Computed values

Compound, Space group, Functional, Calculated E_gap [eV]
Sn₃PbCl₈, Pm-3m, HSE06 hybrid DFT, 3.52